## C20H20N2NiO10 (P-1, triclinic)
r2SCAN+rVV10 results
magnetic moment: 0.0 μB per atom

## ZnGa2Al9 (P4/mmm, tetragonal)
r²SCAN results
E_form: 0.1 eV per atom

## La2AuAl7 (P4mm, tetragonal)
r²SCAN results
⟨V_Bader⟩(La): 23.4 Å^3
⟨V_Bader⟩(Au): 35.2 Å^3
⟨V_Bader⟩(Al): 18.3 Å^3

## Pt3Cd (Cmmm)
r²SCAN results
electronic density of states at the Fermi level N(E_F): 0.80 per eV per atom

## Y6Bi2TeSe3 (C2/m)
r2SCAN+rVV10 results
avg. Bader charge (Y): 1.68 e
avg. Bader charge (Bi): -1.74 e
avg. Bader charge (Te): -1.49 e
avg. Bader charge (Se): -1.70 e

## Pt3GeBi5 (P31m, trigonal)
r2SCAN+rVV10 results
real part of the dielectric function at 633 nm: -0.30
optical dielectric constant (imaginary part, 633 nm): 30

## Sc5Zr5Ge6 (Amm2, orthorhombic)
r²SCAN results
V/N: 20 Å^3/atom

## HfPd8Zn2 (C2/m, monoclinic)
r²SCAN results
average imaginary part of the interband relative permittivity (800–2500 nm): 43

## ScAl2 (P63/mmc)
r²SCAN results
imaginary part of the interband dielectric function at 3 eV: 15
imaginary part of the interband dielectric function at 5 eV: 9.9

## La8O3N4 (C2/m, monoclinic)
r²SCAN results
magnetization: 0.048 T
DOS spin polarization at E_F: -25 %

## Zr10Ge6C (P-31m, trigonal)
r²SCAN results
absorption cross section per unit volume of a small sphere in water from 400 to 700 nm: 12 μm²/μm³
absorption cross section per unit volume of a small sphere in water from 700 to 1350 nm: 6.1 μm²/μm³

## RhPdCuAl (F-43m, cubic)
r²SCAN results
per-atom electron population of the occupied Rh(4d) states: 8.6
occupied Rh 4d band centre relative to E_F: -2.31 eV
per-atom electron population of the occupied Pd(4d) states: 9.4
occupied Pd 4d band centre relative to E_F: -3.48 eV
per-atom electron population of the occupied Cu(3d) states: 9.7
occupied Cu 3d band centre relative to E_F: -2.37 eV